First-principles data

crystal; space group; system; method; remark; result
As on Ga's site with added H near the interface of Al2O3 on As-terminated In0.5Ga0.5As(001); -; 5.5 Å into the In0.5Ga0.5As from interface 1, the upper As-terminated (001) face of In0.5Ga0.5As against Al2O3; hybrid DFT (HSE06); "one site in one model; the passivant doesn't stay bonded at the defect; not checked against measurements"; "binding energy E_b referenced to an isolated H atom, positive for a bound state, with the defect charge unchanged at +1 2.05 eV; binding energy (BE) relative to gas-phase atomic H (E_F − E_VBM = 0 in In₀.₅Ga₀.₅As, positive means bound) 1.98 eV; energy cost of removing the bound H as a free atom with E_F at mid-gap of In₀.₅Ga₀.₅As 2.02 eV; binding energy relative to an isolated H atom with the Fermi level at the conduction band minimum of In₀.₅Ga₀.₅As (positive = bound) 1.76 eV"
β-ZrF4(100); -; reaction Zr* + 4 F* + 3 CH3COOH(g) → Zr vacancy + ZrF(CH3COO)3(g) + 3 HF(g) at a top Zr atom (originally bonded to 6 F), 1.54 nm² cell; RPBE//r2SCAN+rVV10; r2SCAN+rVV10 missed its lab check on which materials etch; overall reaction energy per atom removed 1.70 eV
Si–H bond scission by NH₂O⁻(aq) in the Si(OSiH₃)₂(SiH₃)–H cluster representing the native oxide of Si; -; extra explicit waters: 3, etchant: 1 M, mechanism: associative, path: alternative to the lowest found; LC-ωPBE-D3(BJ)/SMD//B3LYP-D4; "this method missed its lab check; rough, as a constrained structure stands in for a saddle"; maximum Gibbs energy rise from the reactants or any minimum to a later transition state at 25 °C 54.6 kJ mol⁻¹
β-Si3N4(0001) with 6.0 Cl and 6.0 NH per nm²; -; "etch step (*N)2SiCl2 + HCl(g) → (*N)SiCl3 + *NH (HCl breaking the Si-N back bond; once the site has reacted with 1 HCl; the site also has a dative bond to *NH2), 1.50 nm² cell"; r2SCAN+rVV10; "not checked against measurements; other bonds change too"; product energy relative to the separated reactants at the best site found -1.41 eV
interstitial H in non-crystalline In-Sn oxide of metal ratio In:Sn = 5:1; -; site-averaged, E_F at the CBM, relative to ½H₂; hybrid DFT (HSE06); "a learned potential made the glass; not checked against measurements; some of its traps are shallow in r2SCAN, and may ionise in a larger cell"; formation energy in charge state -1 1.05 eV
α-Al2O3; R-3c; Zr on Al's site, net spin 0 μB at charge +1 and 1 μB at charge 0; DFT (r2SCAN); -; "configuration-coordinate difference ΔQ between the q = +1 and q = 0 equilibrium geometries 1.13 amu^½ Å; maximum displacement of any atom between the q = +1 and q = 0 geometries 0.09 Å"
step H₂* + Br* → HBr* + H* on Mo(321) with a preadsorbed Br coverage of 7.2 nm⁻²; -; supercell area of 1.11 nm²; harmonic transition-state theory on optB88-vdW//rev-vdW-DF2; "the same calculation in rev-vdW-DF2 missed its lab check on clean surfaces' barriers; the barrier may be too high, as the path starts above the reactants' lowest state; the layer rearranges into a higher form than its reference, and a lower one may exist; only an estimate, as no saddle converged"; "log10(k_f/s⁻¹) at 200 °C, per site at unit coverages -14.3; log10(k_f/s⁻¹) at 300 °C, per site at unit coverages -9.5; log10(k_f/s⁻¹) at 400 °C, per site at unit coverages -6.1; common logarithm of the rate constant of the back reaction in s⁻¹ per site, at 300 °C and unit coverages -2.6"
O vacancy near the SiO₂/Si₀.₇₅Ge₀.₂₅(001) interface, with Si₀.₇₅Ge₀.₂₅ strained to Si; -; 5.7 Å into the amorphous SiO2 from interface 1, total charge 0, reaction: Si-Si + HF → Si-F + H-Si; r2SCAN + transition-state theory with a kT/h prefactor; "one path at one site in one model; not checked against measurements"; "base-10 logarithm of the reverse rate constant (s⁻¹) including zero-point energy at 125 °C -33.3; base-10 logarithm of the reverse rate constant (s⁻¹) including zero-point energy at 400 °C -14.2"
Ta-doped MgZnO₂ (Pmc2₁), 6.25% Ta_Zn, 1.3×10²¹ cm⁻³; -; ordered alloy, charge-neutral dopants repeated periodically, cell at the pristine-host r2SCAN lattice, dopant site symmetry m (Cs), spin-orbit omitted; DFT (r2SCAN); "not checked against measurements; another form is close in energy, and other methods may prefer it; its carriers are neither clearly free nor bound"; "mean energy of the second-lowest Ta d level in the conduction band relative to the VBM 5.23 eV; E − E_V at the bottom of the second-lowest Ta d conduction-band level 5.08 eV; top of the next-to-lowest Ta d band inside the conduction band, referenced to the VBM 5.38 eV; fractional occupation of the second-lowest Ta d level in the CB 0.0 %; Ta weight of the second-lowest Ta d level in the CB 56 %"
monoclinic (P21/c) Hf0.5Zr0.5O2 with Al on 9.38% of the cation sites and V on 9.38% of the cation sites; -; stress-free, one quasi-random Hf13Zr13Al3V3O64 cell; r2SCAN+rVV10; -; "volumetric mass density 7.282 g/cm^3; effective polar phonon frequency ω_eff 337 cm^-1"
MgZn₇Se₈; F4̄3m; Y incorporated on the Zn sublattice, ordered compound, not a random alloy, Wyckoff site 4b, 4 × Se at d_avg = 2.47 Å; DFT (r2SCAN); -; Q_Bader(Y), q = +1 1.94 e
a-In–Ga–Zn–O with cation ratio In:Ga:Zn = 2:3:1; -; "O atom (neighbours Ga at 1.82 Å (which has 5 O), Ga at 1.86 Å (5 O), In at 2.07 Å (5 O); 3.01 Å from the defect) at an O vacancy (charge 0; the missing O was bonded to 1 In and 2 Ga; nearest metals Ga at 1.6 Å, Ga at 1.6 Å, In at 2.3 Å, Ga at 3.5 Å and Ga at 3.8 Å)"; LAK ΔSCF on r2SCAN geometries; "not checked against measurements; a learned potential made the glass"; ΔE_B(O 1s) with respect to the pristine-film O average -0.36 eV
BeSe (beryllium selenide); F4̄3m; pure shear stress on the (111) plane in the [11̄0] direction; RPBE; not checked against measurements; critical engineering shear strain at the stress peak 35 %
C-type yttrium sesquioxide; -; interstitial O, total spin moment of 1 μB in the +1 charge state and 0 μB in the 0 charge state; DFT (r2SCAN); such energies were too low in their lab check; vertical photoluminescence energy for electron capture at charge +1 3.31 eV
reaction Ru(chd)(CO)3* → Ru(chd)(CO)2* + CO* on Ru(10-15) precovered with 5.9 NH per nm²; -; 1.69 nm² cell, chd: 1,3-cyclohexadiene; rev-vdW-DF2; "this method missed its lab check on clean surfaces' barriers; the layer rearranges into a higher form than its reference, and a lower one may exist; the search may have missed a lower arrangement of the layer; the clean surface was searched harder than the layer; it binds differently on the clean surface"; ΔE_TS relative to the clean surface (gas-phase reference for both) 1.47 eV
the aqueous cleavage of the Ge-O bond of Ge(OH)3-OSiH3 (a cluster model of SiGe's oxide) by OH⁻; -; 1 further explicit water, etchant at 1 mol/L, associative path; ωB97M-V/C-PCM//B3LYP-D4; "this method missed its lab check; with so few waters the separated reactants lie too high, so the etchant seems too reactive"; "ΔG of the reactant complex vs. separated reactants (25 °C) -40.6 kJ mol⁻¹; free energy of TS1 with respect to the isolated reactants at 25 °C (Ge–O formation with 2 H transfers) -18.2 kJ mol⁻¹; Gibbs free energy of the intermediate (adduct) relative to the separated reactants at 25 °C -70.6 kJ mol⁻¹; Gibbs free energy of TS2 (Ge–O bond cleavage) relative to the separated reactants at 25 °C -46.0 kJ mol⁻¹; free energy of the product complex with respect to the isolated reactants at 25 °C -50.9 kJ mol⁻¹"